According to DFT (PBEsol), yttrium disilicate in Fd-3m (+0.5% [110] uniaxial strain) has an energy relative to the unstrained cell of 0.254 meV/atom and a uniaxial stress, positive in tension of 1.709 GPa.
At the r2SCAN+D3(BJ) level, GaBr2I in C2/m (pressure: 6 GPa) shows a longest distance from Ga to its first shell of neighbours of 2.439 Å and a change in volume of -24.32 %.
Experimentally, NbS2 (2H, P63/mmc) has a band gap of 0 eV (a metal, no gap). According to TASK, niobium disulfide in P42/mnm has a calculated band gap of 0.00 eV.
At the DFT (PBEsol) level, Nb4Ni3Rh in Pmmm shows a lowest optical phonon at the zone centre (negative if imaginary) of 97.59 cm⁻¹.
At the rVV10 level, Mn2GeBr6 in C2/m (remark: doubtful) shows a mean electron effective mass of 1.73 electron masses.
At the r2SCAN+SOC level, zinc tin antimonide in I-42d (+1.5% [100] uniaxial strain) shows an energy relative to the unstrained cell of 1.040 meV/atom and a uniaxial stress, positive in tension of 0.722 GPa.
According to DFT (PBEsol), Ti3Ge in Pm-3n has a density of 5.800 g/cm³, a mean distance to the nearest neighbour of 2.566 Å, a lattice constant a of 4.984 Å and a mean distance from the Ti site to its 14 nearest neighbours of 2.896 Å.
According to PET-OMat-S (machine-learned potential), Ga2InPdLa in Imm2 has a lowest optical phonon at the zone centre (negative if imaginary) of 59.80 cm⁻¹.
According to DFT-LDA, NiSbSe4 in C2/m (at 2 GPa) has a density of states within about 0.2 eV of the Fermi level of 0.608 states/eV per atom.
According to rev-vdW-DF2, In2SnSe4 in R-3m (R-3m configuration, 20% heteroatomic pairs) has a formation energy of -0.47 eV per atom.
According to MS2, SnZr2 in I4/mcm has a calculated band gap of 0.00 eV.
At the HSE12s level, FeCo3Si2 in C2/m (at 2.5 GPa) shows a net magnetic moment of 1.17 μB per atom.
At the HSE06 hybrid DFT level, TaNbN in P4/nmm shows a calculated band gap of 0.00 eV.
According to HSE06 hybrid DFT, PdPtFeMn in Imm2 (remark: doubtful: it relaxed to a cell whose proportions differ from the given one's by over 8%) has a formation energy of -0.49 eV per atom.
At the DFT (PBEsol) level, Be2Hg6S5Se3 in P3m1 shows a formation energy of -0.28 eV per atom.
According to rVV10, C3H6CrN2O6 in P21/m has a volume of 10.2 Å³ per atom.